formula & symmetry & method & formation energy from the elements [eV per atom] \\
\hline
ordered Ta$_{0.25}$Nb$_{0.75}$ & Fm-3m & PET-OMat-S (machine-learned potential) & 0.00 \\